Q: What does r2SCAN give for BeFe2Si3 [P-3m1]?
A: The formation energy from the elements is 0.02 eV/atom.